DFT results

Task: estimate the r²SCAN result for substitutional Zn on an Si site near the amorphous SiO₂/amorphous InGaZnO₄ interface (5.3 Å into the amorphous SiO2 from interface 1, at a site bonded to 4 O) (remark: one site in one model; one charge is only metastable; involves a charge at which the stack's own anions bond to each other; the same calculation in HSE06 missed its lab check).
Answer: transition level above valence band of amorphous InGaZnO4 (0/-2) 1.55 eV